DFT results

iron orthotantalate (FeTaO<sub>4</sub>) (space group Cmm2) was studied in PET-OMat-S (machine-learned potential) (remark: not the ground state), where its relative energy E<sub>rel</sub> (reference: P21/c structure) equals -11.02 meV/atom.